1. BiCuO4 [#65]: HISS (remark: doubtful: it relaxed to a cell whose proportions differ from the given one's by over 8%; without LO-TO splitting) highest Γ-point phonon frequency 776 1/cm
2. L12-ordered Fe3Pt, -2.4% biaxial strain in the (110) plane: MACE-MPA-0 (machine-learned potential) (remark: without LO-TO splitting) highest Γ-point phonon frequency 237 1/cm
3. Sc6Sn2O [#225]: SevenNet-0 (machine-learned potential) (remark: without LO-TO splitting) highest Γ-point phonon frequency 224 1/cm
4. Mn3Pt2 [#123], +1% uniaxial strain along [100]: r2SCAN (remark: not the ground state; doubtful; without LO-TO splitting) highest Γ-point phonon frequency 260 1/cm
5. GeInF5 [#15], on the lattice of GeBiF5: PBEsol (remark: without LO-TO splitting) highest Γ-point phonon frequency 485 1/cm
6. Ag2O3 [#43], -1% biaxial strain in the (100) plane: r2SCAN (remark: without LO-TO splitting) highest Γ-point phonon frequency 588 1/cm
7. SrMo2Si2C [#123]: PBEsol (remark: without LO-TO splitting) highest Γ-point phonon frequency 574 1/cm
8. Cr2GaB [#194]: HSE06 (remark: without LO-TO splitting) highest Γ-point phonon frequency 741 1/cm
9. Hf2MnFeRu4 [#139], on the lattice of Ta2MnFeRu4: PBEsol (remark: without LO-TO splitting) highest Γ-point phonon frequency 263 1/cm
10. CuPbAsO4 [#2], -0.75% biaxial strain in the (001) plane: r2SCAN (remark: without LO-TO splitting) highest Γ-point phonon frequency 826 1/cm
11. NbAl [Cmcm]: PET-OMat-S (machine-learned potential) (remark: without LO-TO splitting) highest Γ-point phonon frequency 457 1/cm
12. HfTiB4 [#47]: SevenNet-l3i5 (machine-learned potential) (remark: without LO-TO splitting) highest Γ-point phonon frequency 891 1/cm